| compound | space group | system | functional | result |
|---|---|---|---|---|
| Li2P2S6 | C2/m | - | the Bethe-Salpeter equation (on r2SCAN's bands) | Bethe-Salpeter binding energy Eb of the first singlet exciton 0.739 eV; first bright exciton energy above S1 523 meV; exciton singlet–triplet splitting 185.3 meV |
| CsBrF | I4/mmm | - | the Bethe-Salpeter equation (on r2SCAN's bands) | Bethe-Salpeter binding energy Eb of the first singlet exciton 2.579 eV; exciton singlet–triplet splitting 673.9 meV |
| cubic Rb2SnBr6 | - | gap: G0W0 | the Bethe-Salpeter equation (on r2SCAN's bands) | Bethe-Salpeter binding energy Eb of the first singlet exciton 0.567 eV; energy spacing from the lowest singlet (S1) to the first bright excitonic state 476 meV; exciton singlet–triplet splitting 140.0 meV |
| NaInO2 | R-3m | - | the Bethe-Salpeter equation (on r2SCAN's bands) | Bethe-Salpeter binding energy Eb of the first singlet exciton 0.349 eV; first bright exciton energy above S1 335 meV; exciton singlet–triplet splitting 39.9 meV |